Calculated properties

Q: What does r²SCAN give for SnGeS2 (R3m)?
A: The optical dielectric constant is 6.98, the lowest optical phonon frequency at Γ is 21 cm^-1 and the highest zone-centre phonon wavenumber with the longitudinal-optical (LO) correction is 350 cm^-1.

Task: estimate the r²SCAN+rVV10 result for the potassium chromium chloride K2CrCl6 (I4/mmm) (remark: the magnetic order is undecided).
Answer: total magnetic moment per atom 0.00 μ_B/atom

Q: What does r²SCAN+rVV10 give for cotunnite-type PbBr2 (Pnma)?
A: The calculated density is 6.71 g/cm^3, the energy relative to the most stable decomposition products is -392 meV atom⁻¹ and the E_coh per atom is 3.06 eV/atom.
When it is measured, the density is 6.66 g/cm³ (given as specific gravity) and the cohesive energy is 167.6 kcal/mol, or 2.423 eV per atom (298 K).

Q: What does r²SCAN+D4, averaged at 300 K give for AlOI (Pmmn)?
A: The avg. mh* is 0.61 m₀.